AgMg2O6Br in No. 146 by GGA-PBEsol -> 589 nm reflectivity 26.78 %, absorption index k at 589 nm 1.016, refractive index at 193 nm 0.937, absorption index k at 193 nm 1.549
TlOsBr6 in No. 166, on the lattice of OsTlCl6 by HLE17 -> magnetization M 0.00 μB per atom
La5CaS8 in No. 82 by r²SCAN -> a 8.725 Å, unit-cell parameter c 8.758 Å, volumetric mass density 4.937 g/cm³, average nearest-neighbor distance ⟨dNN⟩ 2.911 Å
ScS2 in No. 14, on the lattice of YS2 by GGA-PBEsol -> directionally averaged hole effective mass (harmonic mean) 0.356 m_0
TaZrK2N6 in No. 139 by r2SCAN+SOC -> mean atomic volume 15.0 Å3/atom
Al2Ga2NSb3 in No. 156, on the lattice of Ga2Al2NAs3 by r²SCAN -> average nearest-neighbor distance ⟨dNN⟩ 2.256 Å, ⟨d⟩ from the Sb site to its 4 NNs 2.435 Å
AlCo2Si2 in No. 164, -3% biaxial strain in the (0001) plane, other dimensions held by GGA-PBEsol -> density of states within about 0.2 eV of the Fermi energy 0.261 states/eV per atom, energy difference ΔE with respect to the unstrained lattice 32.35 meV/atom, mean in-plane stress (negative in compression) -15.34 GPa
C16H11N3 in P-1, at 1 GPa by r2SCAN+D3(BJ) (remark: doubtful) -> electron band mass 5.27 m_0